Crystal  Symmetry  Case  Method  Remark  Result  expt.
Fe  Fm-3m  -  DFT-r2SCAN  doubtful  density of states within about 0.2 eV of the Fermi energy 1.596 states/eV per atom; mean carrier speed at the Fermi energy 3.785 10⁵ m/s; Voigt–Reuss–Hill shear modulus 185.0 GPa; E$_{VRH}$ 464.2 GPa; elastic constant C$_{11}$ 455.2 GPa; elastic constant C$_{12}$ 245.2 GPa  Fe (Im-3m): shear modulus = 82 GPa (polycrystal, electrolytic); Fe (α, Im-3m): Young's modulus = 200 GPa
GaAlNP  Pmm2  +1% equibiaxial strain in (010), other strain components zero  DFT-PBE  doubtful  density of states within about 0.2 eV of the Fermi energy 0.034 states/eV per atom  -
MoTaS$_2$Se$_2$  P$\bar{6}$m2  -  rSCAN  -  density of states within about 0.2 eV of the Fermi energy 0.420 states/eV per atom  -
Cr$_2$GaAs  P2$_1$  +4.5% shear deformation between [100] and [010]  DFT-PBEsol  -  density of states within about 0.2 eV of the Fermi energy 0.929 states/eV per atom; spin polarisation of the electronic states near the Fermi level 22.20 %; largest single-site spin moment (m$_{max}$) 1.258 Bohr magnetons; strain energy 7.787 meV atom⁻¹; shear component of the stress tensor 4.211 GPa  -